crystal & system & method & peak restoring force on the Si(OH) group [eV/Å] & vertical displacement of Si(OH) at maximum force [Å] & polar ejection angle θ of Si(OH) at the moment of escape [deg] & in-plane translational energy of Si(OH) on leaving the surface [eV] & ro-vibrational KE of Si(OH) upon detachment from the surface [eV] & slab KE as the Si(OH) fragment clears the surface [eV] \\
\hline
α-cristobalite SiO2(101) with 4.9 single silanols per nm² & recoil ejection of Si(OH) from the surface, one run with Si(OH) recoiling as a unit at an initial 25.19 eV along the outward normal, bound to the surface by 3 Si–O bonds, its Si starting 1.59 Å below the uppermost atom, 1.63 nm² supercell at 0 K & r2SCAN molecular dynamics & 12.16 & 1.03 & 34 & 1.07 & 1.15 & 2.78 \\